Computed values

According to DFT-r2SCAN, $\mathrm{Ar_{i}}$ in cubic rhodium aluminide (RhAl) [Pm-3m] (Ar partial pressure 1 bar, compound phases not considered) (remark: not checked against measurements; the small cell strains the interstitial, raising its energy) has a log10 of the solubility in Ar atoms per host atom (100 °C) of -187.4, a log10 of the solubility in Ar atoms per host atom (400 °C) of -106.7 and a log10 of the solubility in Ar atoms per host atom (800 °C) of -69.3.